Q: What does r2SCAN give for the (101) Co1 Si1 Ti1 surface (Pnma) (remark: on (101), next to Co and Ti)?
A: The energy of dissociatively adsorbed NH₃ with adjacent fragments, using the r²SCAN functional is -2.64 eV.

Task: estimate the r2SCAN result for the (102) O1 Sc1 Sn1 surface (P4/nmm) (remark: on (102), N next to Sc and Sn, H to Sc).
Answer: energy of dissociatively adsorbed NH₃ with adjacent fragments, using the r²SCAN functional -1.46 eV

Task: estimate the r2SCAN result for the (101) surface of ZrMnSi (Pnma) (remark: on (101), next to Mn and Zr).
Answer: energy of dissociatively adsorbed NH₃ with adjacent fragments, using the r²SCAN functional -2.27 eV

Q: What does r2SCAN give for the (10-10) Hf1 Mn2 surface (P6₃/mmc) (remark: on the Mn side of (10−10), next to Hf and Mn)?
A: The energy of dissociatively adsorbed NH₃ with adjacent fragments, using the r²SCAN functional is -2.39 eV.

Task: estimate the r2SCAN result for the (001) C4 Ta1 Ti4 surface (I4/m) (remark: on (001), N next to Ta, H to C).
Answer: energy of dissociatively adsorbed NH₃ with adjacent fragments, using the r²SCAN functional -1.00 eV

Q: What does r2SCAN give for the (10-10) surface of Eu3Ge5 (P-62m) (remark: on the EuGe side of (10−10), N next to Eu, H to Ge)?
A: The energy of dissociatively adsorbed NH₃ with adjacent fragments, using the r²SCAN functional is -0.78 eV.

Q: What does r2SCAN give for the (101) C1 Ni2 Ta2 Ti2 surface (I-4m2) (remark: on the Ta side of (101), next to Ta and Ti)?
A: The energy of dissociatively adsorbed NH₃ with adjacent fragments, using the r²SCAN functional is -3.03 eV.

Task: estimate the r2SCAN result for the (01-12) Ca1 La1 Ni2 Si2 surface (P-3m1) (remark: on (01−12), nearest to Ni).
Answer: energy of dissociatively adsorbed NH₃ with adjacent fragments, using the r²SCAN functional -1.16 eV

Task: estimate the r2SCAN result for the (131) N6 Sc5 Ti1 surface (C2/m) (remark: on (131), N next to Sc, H to N).
Answer: energy of dissociatively adsorbed NH₃ with adjacent fragments, using the r²SCAN functional -0.30 eV

Task: estimate the r2SCAN result for the (100) surface of Ca3AlO (Pm-3m) (remark: on the Ca2O side of (100), N next to Ca, H to O).
Answer: energy of dissociatively adsorbed NH₃ with adjacent fragments, using the r²SCAN functional -0.38 eV

Q: What does r2SCAN give for the (001) surface of MnFe2Ge3 (Cmmm) (remark: on the MnFe2Ge side of (001), next to Fe and Mn)?
A: The energy of dissociatively adsorbed NH₃ with adjacent fragments, using the r²SCAN functional is -0.81 eV.

Q: What does r2SCAN give for the (10-2) surface of Hg4In5Se (R-3m) (remark: on (10−2), nearest to In)?
A: The energy of dissociatively adsorbed NH₃ with adjacent fragments, using the r²SCAN functional is 1.04 eV.